First-principles data

compound & system & functional & remark & result \\
\hline
aluminum nitride & point defect W$_{\mathrm{Al}}$, charge state +1, 2 unpaired electrons, free-carrier scattering neglected, defect concentration 1 × 10²⁰ cm⁻³, directionally averaged & PBEsol (partly with r2SCAN force constants) + T-matrix and Boltzmann transport & the same calculation in r2SCAN missed its lab check on dopants that give free carriers; the defect's scattering is probably a little low; leaves out scattering by the defect's spin or reorientation & κ$_L$ (300 K, boundary MFP 20 nm) 27.0 W/(m K); κ$_L$ (300 K, boundary MFP 100 nm) 52.0 W/(m K); κ$_L$ (300 K, boundary MFP 1000 nm) 72.7 W/(m K) \\
electron-induced cleavage of a free AsH(OH) molecule into neutral AsH, the OH⁺ fragment ion and 2 outgoing electrons & - & B2GP-PLYP-D3(BJ)//ωB97X-D3(BJ) & not checked against measurements & thermodynamic energy threshold E$_{thr}$ at 0 K 16.17 eV \\
N3≡Ga• dangling bond near the Si$_3$N$_4$/GaN(1-100) interface & 0.7 Å into the GaN from interface 1, total charge 0, reaction: Ga• + H2 → Ga-H + H & r²SCAN & one path at one site in one model; not checked against measurements & initial-state energy relative to the isolated neutral dangling bond and gas-phase H$_2$ 0.56 eV; ΔE(∞), reactants and products each at infinite separation 1.63 eV \\
gas-phase reaction [Bi(OSiMe3)3]2 → 2 Bi(OSiMe3)3 & - & r2SCAN-D4//PBE0-D3(BJ) & not checked against measurements & ΔH$_{diss}$(298 K) 88.8 kJ/mol \\
gaseous CaF & name: calcium monofluoride & ωB97M-V//ωB97X-D3(BJ) & - & Ca 4s AO contribution to the ionized MO (vertical ionization) 87 %; proportion of the orbital losing an electron on vertical ionization that is not described by the free atoms' occupied shells 12 %; root-mean-square (RMS) radius of the orbital from which the electron is removed in vertical ionization 2.2 Å \\
adsorbed Si$_2$Cl$_6$ on hydroxylated anatase-TiO$_2$(001), 4.7 terminal OH/nm² & associative (non-dissociative) adsorption at 0.78 nm⁻² & r2SCAN+rVV10 & not checked against measurements; the real surface's reconstruction is left out & adsorption energy E$_{ads}$ (negative = exothermic) -0.99 eV \\
gaseous PbCl4 & - & PBE0-D3(BJ) & - & magnitude of the dipole moment 0.01 D; ε$_{HOMO}$ -9.80 eV; calculated HOMO–LUMO gap 5.08 eV; E$_{ZPVE}$ 11.0 kJ/mol; molar entropy under standard conditions of pressure, 298 K 375 J/(mol K); harmonic wavenumber of the strongest infrared band 352 1/cm \\
low-density a-InGaZnO$_4$ model with ρ = 5.24 g·cm⁻³ & O atom (bonded to 1 In and 2 Ga; 3.59 Å from the defect) at interstitial H (charge +1; as a hydroxyl; nearest metals Ga at 2.4 Å, Ga at 2.5 Å, Ga at 2.5 Å, Ga at 2.6 Å and Zn at 2.8 Å) & HSE06 on r2SCAN geometries & such values missed their lab check; a learned potential made the glass & electric quadrupole coupling constant C_Q of the O-17 nucleus 4.32 MHz \\